Calculated properties

[r²SCAN on r²SCAN+rVV10 geometries] Si0.5Ge0.5(100)-(2×1) slab whose dimer atoms each carry one H, C atom (bonded to 2 N, and to Si of the surface) of intact adsorbed 1,3-dimethylimidazol-2-ylidene, adsorbed at an areal density of 0.82/nm² (remark: one random arrangement of the alloy; at best metastable, as a reacted form is lower; a bond of the surface opens): C Bader charge (ground state) = 0.51 e
[r²SCAN on r²SCAN+rVV10 geometries] dried amorphous SiO2, with strained, exposed Si and 1.4 free OH per nm², C atom (bonded to 3 H and C; C-C 1.48 Å) of intact adsorbed acetone, coverage 0.69 per nm² (remark: one small patch, and a learned potential made the glass; the surface is metastable, as it has a lower form; at best metastable, as a reacted form is lower): C Bader charge (ground state) = 0.07 e
[r²SCAN on r²SCAN+rVV10 geometries] β-Si3N4(0001) surface with 6.0 NH2 and 6.0 NH groups per nm², C atom (in C3H7Cl2Si; bonded to 2 H and 2 C) of the adsorbed product of the step N-H* + Si(nPr)Cl3 → N-Si(nPr)Cl2* + HCl, adsorbed at an areal density of 0.67/nm² (remark: the product may have lower forms): C Bader charge (ground state) = 0.03 e, Bader charge of C with the core hole (hole charge included) = -1.10 e, increase in the adsorbate's Bader electron population with the core hole (an overestimate of the charge transfer) = 0.09
[r²SCAN on r²SCAN+rVV10 geometries] gaseous neopentane, C atom (bonded to 3 H and C; one of 4 alike), molecule in isolation: C Bader charge (ground state) = 0.08 e, Bader charge of C with the core hole (hole charge included) = -1.06 e
[r²SCAN on r²SCAN+rVV10 geometries] bare, unpassivated (0001) surface of the α polymorph of Al2O3, C atom (bonded to H, 2 C and Pt; one of 3 alike) of intact adsorbed Pt(MeCp)Me3, adsorbed at an areal density of 0.73/nm²: C Bader charge (ground state) = -0.05 e, Bader charge of C with the core hole (hole charge included) = -1.21 e, increase in the adsorbate's Bader electron population with the core hole (an overestimate of the charge transfer) = 0.08, initial-state ΔBE(C 1s) range across like atoms (max − min) = 0.35 eV
[r²SCAN on r²SCAN+rVV10 geometries] bare Mo(110), C atom (bonded to 3 H and C) of intact adsorbed HexSH, coverage 0.89 per nm² (remark: at best metastable, as a reacted form is lower; the hole is probably overscreened in this small cell): Bader charge of C with the core hole (hole charge included) = -1.12 e, increase in the adsorbate's Bader electron population with the core hole (an overestimate of the charge transfer) = 0.39
[r²SCAN on r²SCAN+rVV10 geometries] Si(100)-(2×1), with one OH and one H on each dimer, and every OH on the same side of the row, C atom (in C5H9N2, which has no bond to the surface; bonded to 3 H and N; C-N 1.46 Å) of reacted 1,3-dimethylimidazol-2-ylidene (turned into C5H9N2 (with H from the slab, with no bond to the surface)), coverage 0.85 per nm² (remark: other products may be lower): C Bader charge (ground state) = 0.30 e, Bader charge of C with the core hole (hole charge included) = -0.74 e, increase in the adsorbate's Bader electron population with the core hole (an overestimate of the charge transfer) = 0.09
[r²SCAN on r²SCAN+rVV10 geometries] gaseous 2,3-dimethyl-1,3-butadiene (dmbd), C atom (bonded to 3 H and C; one of 2 alike), molecule in isolation: C Bader charge (ground state) = 0.01 e, Bader charge of C with the core hole (hole charge included) = -1.14 e
[r²SCAN on r²SCAN+rVV10 geometries] clean (110) surface of RuAl, C atom (bonded to 2 H, C and Ru; one of 2 alike) of intact adsorbed tricarbonyl(2,3-dimethylbutadiene)ruthenium, adsorbed at an areal density of 1.00/nm² (remark: at best metastable, as a reacted form is lower): C Bader charge (ground state) = -0.11 e, Bader charge of C with the core hole (hole charge included) = -1.17 e, increase in the adsorbate's Bader electron population with the core hole (an overestimate of the charge transfer) = 0.87
[DFT-r2SCAN] diamond-cubic Ge, Sn_Ge-C_Ge, at the measured lattice, charge 0, atom: C with 3 Ge at 2.08 Å and 1 Sn at 2.27 Å, part of the defect: net Bader charge on C in the ground state = -1.21 e
[r²SCAN on r²SCAN+rVV10 geometries] adsorbate-free Ru(0001), C atom (in C10H9Ru; bonded to H, 2 C and Ru; one of 7 alike) of the adsorbed product of the step RuCp2 → C10H9Ru* + H* (RuCp2 dissociates at a C-H bond of a ring), adsorbed at an areal density of 0.99/nm² (remark: the product may have lower forms; the hole is probably overscreened in this small cell; a charge-transfer final state, so the main line may lie higher): Bader charge of C with the core hole (hole charge included) = -1.23 e, increase in the adsorbate's Bader electron population with the core hole (an overestimate of the charge transfer) = 0.60
[DFT-r2SCAN] 4H-SiC (P63mc, #186), P_Si-F_C, 4H, q = +2, sites: C (4 Si at 1.89 Å) and Si (4 C at 1.89–1.90 Å): Bader charge of one C atom 3.1 Å from the defect center = -2.71 e, Bader charge of one C atom 3.3 Å from the defect center = -2.72 e, Bader charge of one Si atom 3.4 Å from the defect center = 2.73 e, average Bader charge of 3 C atoms 3.7 Å from the defect center = -2.72 e, Bader charge of one Si atom 4.0 Å from the defect center = 2.75 e, Bader charge of one Si atom 4.2 Å from the defect center = 2.74 e
[r²SCAN on r²SCAN+rVV10 geometries] bare NiAl(110), C atom (bonded to 3 H and C; 4.0 Å above the adsorbate-free surface's top heavy atom) of intact adsorbed iPrOH, coverage 1.08 per nm² (remark: the hole is probably overscreened in this small cell; a charge-transfer final state, so the main line may lie higher): Bader charge of C with the core hole (hole charge included) = -1.14 e, increase in the adsorbate's Bader electron population with the core hole (an overestimate of the charge transfer) = 0.41
[r²SCAN on r²SCAN+rVV10 geometries] clean (100) surface of TiN, C atom (bonded to H and 2 C, and to Ti of the surface) of intact adsorbed CoCp(CO)2, adsorbed at an areal density of 0.86/nm² (remark: partly dissociated, with a bond stretched by over 18%): C Bader charge (ground state) = -0.28 e, Bader charge of C with the core hole (hole charge included) = -1.26 e, increase in the adsorbate's Bader electron population with the core hole (an overestimate of the charge transfer) = 0.64
[r²SCAN on r²SCAN+rVV10 geometries] adsorbate-free Cu(111), C atom (bonded to 3 H and Si; one of 3 alike) of intact adsorbed SiMe3(OMe), adsorbed at an areal density of 1.14/nm²: C Bader charge (ground state) = -0.76 e, initial-state ΔBE(C 1s) range across like atoms (max − min) = 0.18 eV
[r²SCAN on r²SCAN+rVV10 geometries] gaseous benzene (C6H6), C atom (bonded to H and 2 C; one of 6 alike), molecule in isolation: C Bader charge (ground state) = 0.04 e, Bader charge of C with the core hole (hole charge included) = -1.23 e
[r²SCAN on r²SCAN+rVV10 geometries] bare Rh(111), C atom (bonded to H and 2 C, and to Rh of the surface; one of 5 alike) of intact adsorbed aniline, coverage 1.01 per nm²: C Bader charge (ground state) = -0.09 e, Bader charge of C with the core hole (hole charge included) = -1.18 e, increase in the adsorbate's Bader electron population with the core hole (an overestimate of the charge transfer) = 0.86, initial-state ΔBE(C 1s) range across like atoms (max − min) = 0.27 eV
[r²SCAN on r²SCAN+rVV10 geometries] bare TiSi2 (001) substrate (C54 phase), C atom (bonded to 3 H and Si; one of 3 alike) of intact adsorbed SiHMe3, adsorbed at an areal density of 0.64/nm² (remark: the thin slab distorts; the surface is metastable, as it has a lower form; at best metastable, as a reacted form is lower; the hole is probably overscreened in this small cell): Bader charge of C with the core hole (hole charge included) = -1.45 e, increase in the adsorbate's Bader electron population with the core hole (an overestimate of the charge transfer) = 0.30
[r²SCAN on r²SCAN+rVV10 geometries] p(2×2)-O/Ir(111) (0.25 ML, fcc hollow), C atom (bonded to 3 H and Si; one of 3 alike) of intact adsorbed SiMe3(OMe), adsorbed at an areal density of 0.98/nm² (remark: a bond of the surface opens): C Bader charge (ground state) = -0.70 e, initial-state ΔBE(C 1s) range across like atoms (max − min) = 0.21 eV
[r²SCAN on r²SCAN+rVV10 geometries] adsorbate-free Co(0001), C atom (in C4H10Al; bonded to 2 H, C and Al; C-C 1.53 Å, C-Al 2.03 Å) of reacted AlEt3 (split into C4H10Al (on Co) and C2H5 (on Co)), adsorbed at an areal density of 1.19/nm² (remark: other products may be lower): C Bader charge (ground state) = -0.65 e, Bader charge of C with the core hole (hole charge included) = -1.30 e, increase in the adsorbate's Bader electron population with the core hole (an overestimate of the charge transfer) = 0.64
[r²SCAN on r²SCAN+rVV10 geometries] clean monoclinic HfO2(-111) surface, C atom (in C9H24HfN3; bonded to 3 H and C; C-C 1.53 Å; one of 2 alike) of the adsorbed product of the step Hf(NEtMe)4 → Hf(NEtMe)3* + NEtMe*, adsorbed at an areal density of 0.76/nm² (remark: the product may have lower forms): C Bader charge (ground state) = 0.05 e, Bader charge of C with the core hole (hole charge included) = -1.09 e, increase in the adsorbate's Bader electron population with the core hole (an overestimate of the charge transfer) = 0.19
[r²SCAN on r²SCAN+rVV10 geometries] clean a-InGaZnO4 slab, C atom (bonded to O and Co; C-O 1.14 Å, C-Co 1.76 Å; one of 5 alike) of intact adsorbed dicobalt hexacarbonyl tert-butylacetylene, adsorbed at an areal density of 0.86/nm² (remark: one small patch, and a learned potential made the glass; less sure, as electrons probably drifted into a level that the hole pulls down): Bader charge of C with the core hole (hole charge included) = 0.49 e, increase in the adsorbate's Bader electron population with the core hole (an overestimate of the charge transfer) = 0.09
[r²SCAN on r²SCAN+rVV10 geometries] hydroxylated anatase TiO2(001), with 4.7 terminal OH per nm², C atom (in C6H15O3Ti; bonded to H, O and 2 C; one of 2 alike) of the adsorbed product of the step O-Ti(OiPr)3* + H2O → O-Ti(OH)(OiPr)2* + iPrOH (earlier: Ti(OiPr)4 binds at O-H and loses OiPr as iPrOH), coverage 0.78 per nm² (remark: the real surface's full reconstruction is left out; the product may have lower forms): C Bader charge (ground state) = 0.48 e, Bader charge of C with the core hole (hole charge included) = -0.59 e, increase in the adsorbate's Bader electron population with the core hole (an overestimate of the charge transfer) = 0.20, initial-state ΔBE(C 1s) range across like atoms (max − min) = 0.05 eV
[r²SCAN on r²SCAN+rVV10 geometries] bare W(110), C atom (in C6H6N; bonded to N and 2 C, and to W of the surface) of the adsorbed product of the step aniline → NHPh* + H* (aniline dissociates at a bond to H), coverage 0.88 per nm² (remark: the product may have lower forms): C Bader charge (ground state) = 0.14 e, Bader charge of C with the core hole (hole charge included) = -0.85 e, increase in the adsorbate's Bader electron population with the core hole (an overestimate of the charge transfer) = 0.90